First-principles data

Calculations on Hf3SiO8 [#5] with r2SCAN meta-GGA yield an enthalpy of formation of -3.57 eV/atom. Calculations on SrLaC4 [P2/c] with r2SCAN meta-GGA yield a modulus of rigidity of 29 GPa and a Young's modulus (Y) of 76 GPa. Calculations on SbAsTe3 [#160] with r²SCAN+rVV10 yield a crystal density of 6.31 g/cm³, a signed distance to the hull of all other phases (positive above) of 15 meV atom⁻¹ and a cohesive energy of 2.73 eV/atom. With HSE06 hybrid DFT, we obtain for Si3As4 [C2/m] a computed Eg (direct) of 1.51 eV.